Simulation summary

| compound | case | functional | remark | result |
|---|---|---|---|---|
| α-cristobalite SiO2(101) with 4.9 single silanols per nm² | reaction O-AlMe2* + MeNH2 → O-AlMe(NHMe)* + CH4 (co-reactant's ligand exchange; following O-H* + AlMe3 → O-AlMe2* + CH4; the grafted Al is bonded to one O and one OH of the surface), 1.63 nm² cell | RPBE//r2SCAN+rVV10 | r2SCAN+rVV10 missed its lab check on barriers | activation energy from the adsorbed state 1.06 eV; transition state energy E_TS referenced to the non-interacting reactants 0.22 eV; back-reaction barrier from the surface-bound products 0.43 eV |
| otherwise H-covered Si(110) | reaction Ge2H5* + H* → GeH2* + GeH4(g) (elimination from an adsorbed fragment; the group's GeH3 leaves with the other site's H, and its Ge atom bonds to that site) at two bonded surface atoms (Ge-Ge2H5 and Ge-H), 1.25 nm² cell | RPBE//r2SCAN+rVV10 | not checked against measurements; the saddle may be that of another motion | activation barrier, largest rise from a minimum to a saddle 2.04 eV; backward barrier, taken as the largest minimum-to-saddle rise 0.60 eV |
| β-Ga₂O₃(010) terminated by 5.8 singly coordinated and 5.8 bridging OH per nm² | reaction O-H* + Sn(NMe2)4 → O-Sn(NMe2)3* + HNMe2 (first ligand exchange), periodic cell with a 1.37 nm² cross section | HSE06-D3(BJ)//r2SCAN+rVV10 | r2SCAN+rVV10 missed its lab check on barriers; a lower path may exist | activation energy from the adsorbed state 0.33 eV; transition state energy E_TS referenced to the non-interacting reactants -1.12 eV; back-reaction barrier from the surface-bound products 0.53 eV |
| hydroxylated anatase-phase TiO₂ (001), terminal OH site density 4.7 per nm² | reaction O-H* + O-Ti(C5Me5)(OMe)2* → (O)2Ti(C5Me5)(OMe)* + MeOH (later ligand exchange; following O-H* + Ti(C5Me5)(OMe)3 → O-Ti(C5Me5)(OMe)2* + MeOH; the grafted Ti is bonded to one O of the surface), 1.28 nm² slab cell | HSE06-D3(BJ)//r2SCAN+rVV10 | r2SCAN+rVV10 missed its lab check on barriers; a lower path may exist | forward activation energy 0.46 eV; reverse barrier height with respect to the products in their adsorbed state 0.33 eV; overall barrier height, largest energy difference between any state and a later, higher one, counting desorption 0.48 eV |
| bare rutile GeO2(110) | etch step *OH + *OH → *O + H2O(g) (H2O forming from OH and a neighbouring OH; once the site has reacted with 2 HCl), 1.07 nm² cell | RPBE//r2SCAN+rVV10 | not checked against measurements; sensitive to the slab's thickness; the initial surface may have a lower form | reaction barrier height 1.94 eV; energy barrier for the back reaction from the adsorbed product complex 0.81 eV |
| otherwise H-covered Ge(001)-2×1 | reaction Si2H5* + H* → SiH2* + SiH4(g) (elimination from an adsorbed fragment; the group's SiH3 leaves with the other site's H, and its Si atom bonds to that site) at the two atoms of one dimer (Ge-Si2H5 and Ge-H), 2.56 nm² cell | rev-vdW-DF2//r2SCAN+rVV10 | not checked against measurements; a lower path may exist; a spin crossing wasn't calculated | forward activation energy 2.06 eV; reverse barrier height with respect to the products in their adsorbed state 1.18 eV |
| otherwise hydrogen-covered silicon (001)-(2×1) surface | reaction Ga(CH3)3(g) → Ga(CH3)2* + CH3* (dissociative adsorption) at neighbouring atoms of two dimers in one row (bare Si and bare Si), 2.36 nm² slab cell | r2SCAN+rVV10 | this method missed its lab check on barriers; no saddle was found; the barrier from the intact adsorbed state is unknown | forward barrier from the beginning of the reaction path 0.00 eV |
| (0001) surface of fluorinated α-Al₂O₃, 15.3 F atoms/nm² | ligand transfer F* + SiFCl3 → Cl* + SiF2Cl2, which hands Cl to a top Al atom (originally bonded to 3 O and 3 F), lateral cell area of 1.37 nm² | rev-vdW-DF2//r2SCAN+rVV10 | r2SCAN+rVV10 missed its lab check on barriers; a surface atom is also pulled from its site | activation energy from the adsorbed state 3.12 eV; apparent activation barrier relative to the separated reactants 2.87 eV; energy barrier of the back reaction from the adsorbed products 1.11 eV; maximum energy climb along the path through desorption, from any state to a later one 3.12 eV |
| hydroxylated hexagonal La2O3(0001), with 10.0 OH per nm² | reaction O-H* + La(iPrCp)3 → O-La(iPrCp)2* + iPrCpH (first ligand exchange), 1.20 nm² cell | r2SCAN+rVV10 | this method missed its lab check on barriers; a higher saddle may lie on the way; crowded by its periodic images | activation energy from the adsorbed state 0.72 eV; relative energy of the transition state (zero = separated reactants) -1.50 eV; reverse barrier height with respect to the products in their adsorbed state 0.22 eV |
| β-Si₃N₄(0001) terminated with 6.0 NH₂ and 6.0 NH groups per nm² | reaction N-H* + GeH4 → N-GeH3* + H2 (first ligand exchange), periodic cell with a 1.50 nm² cross section | HSE06-D3(BJ)//r2SCAN+rVV10 | r2SCAN+rVV10 missed its lab check on barriers | activation energy from the adsorbed state 1.87 eV; transition state energy E_TS referenced to the non-interacting reactants 1.58 eV; back-reaction barrier from the surface-bound products 1.70 eV; largest energy rise from any state to any later state along the reaction coordinate, including product desorption 1.87 eV |
| bare AlN (10-10) surface | reaction PH3(g) → PH2* + H* (dissociative adsorption; PH2 goes to the Al atom and H to the N atom) at two bonded surface atoms (bare Al and bare N), periodic cell with a 1.23 nm² cross section | rev-vdW-DF2//r2SCAN+rVV10 | r2SCAN+rVV10 missed its lab check on barriers | activation energy from the adsorbed state 0.83 eV; transition state energy E_TS referenced to the non-interacting reactants -0.25 eV; activation energy of the backward reaction 2.07 eV |
| biaxially strained GaAs(110) (−1.5% in plane, otherwise clean) | reaction CH3* + H* → CH4(g) (recombinative desorption) at two bonded surface atoms (Ga-CH3 and As-H), 1.31 nm² slab cell | HSE06-D3(BJ)//r2SCAN+rVV10 | r2SCAN+rVV10 missed its lab check on barriers; a higher saddle may lie on the way | forward activation energy 1.59 eV; reverse barrier height with respect to the products in their adsorbed state 1.94 eV |
| hydrogen-terminated 4H-SiC(0001) with one Si-H bond per top-layer Si atom | etch step (*C)3Si(OH) + H2O(g) → (*C)2Si(OH)2 + *CH (H2O breaking the Si-C back bond), periodic slab with a lateral area of 0.98 nm² | rev-vdW-DF2//r2SCAN+rVV10 | r2SCAN+rVV10 missed its lab check on barriers; on the hexagonally stacked one of this polytype's two terraces | activation energy from the adsorbed state 3.05 eV; transition state energy E_TS referenced to the free reactants 2.69 eV; reverse activation barrier 1.28 eV |
| m-ZrO₂(-111) fluorinated to 18.0 F per nm² | ligand transfer F* + AlCl(CH3)2 → CH3* + AlFCl(CH3), which hands CH3 to a top Zr atom (originally bonded to 5 F and 3 O; already with 2 CH3 in place of as many F), lateral cell area of 1.33 nm² | ωB97M-V//r2SCAN+rVV10 | r2SCAN+rVV10 missed its lab check on barriers; a higher saddle may lie on the way; a surface atom is also pulled from its site; the barrier may be largely the molecule's release from another site; the starting surface has a lower form; the surface is metastable, as it has a lower form | activation energy from the adsorbed state 1.61 eV; apparent activation barrier relative to the separated reactants 0.15 eV; energy barrier of the back reaction from the adsorbed products 1.11 eV; maximum energy climb along the path through desorption, from any state to a later one 2.83 eV |
| bare GaN(10-10) | reaction GeH4(g) → GeH3* + H* (dissociative adsorption; GeH3 goes to the N atom and H to the Ga atom) at two top atoms that face each other across a trough (bare Ga and bare N), 1.32 nm² slab cell | r2SCAN+rVV10 | this method missed its lab check on barriers | activation energy from the adsorbed state 0.31 eV; relative energy of the transition state (zero = separated reactants) -0.18 eV; barrier for the reverse reaction 1.18 eV |
| otherwise H-covered diamond(110) surface | reaction C2H2(g) → C2H2* (addition to dangling bonds; one C atom bonds to the bare site) at a bare C atom, an adjacent carbon terminated by hydrogen, lateral cell area 1.07 nm² | HSE06-D3(BJ)//r2SCAN+rVV10 with a ωB97M-V cluster correction | r2SCAN+rVV10 missed its lab check on barriers | activation energy from the adsorbed state 0.69 eV; transition state energy E_TS referenced to the non-interacting reactants 0.45 eV; activation energy of the backward reaction 0.89 eV; overall barrier E_b (biggest climb from any state to a downstream state in the energy diagram) 0.69 eV |
| HfSiO₄ glass | reaction Si-O + H2S → Si-SH + H-O of one molecule with one Si-O bond, one site chosen for a low-lying TS, bond length 1.63 Å, attacked Si neighbors: 4 O, leaving O neighbors: 1 Si + 1 Hf, Si–O–Hf angle: 121° | r2SCAN+rVV10 | barely checked against measurements; a learned potential made the glass; other bonds change too; probably about 0.2 eV too low, to judge by coupled cluster on molecules; the search is unsure in glasses with a metal; the highest of 2 saddles; includes the molecule's move from another atom, where it may react more easily | ΔE‡ relative to the molecule's lowest minimum beside the bond 1.58 eV |
| bare α-MoO3(010) | ligand transfer O* + WOF4 → O-WOF3* + F*, which hands F to a top Mo atom (originally bonded to 6 O), 1.29 nm² cell | r2SCAN+rVV10 | not checked against measurements; a higher saddle may lie on the way; a lower path may exist; the slab may be too thin | activation energy from the adsorbed state 1.05 eV; apparent activation barrier relative to the separated reactants 0.37 eV; reverse activation barrier, E_a,rev 0.25 eV; largest cumulative energy rise between any state and a later one on the reaction pathway 1.05 eV |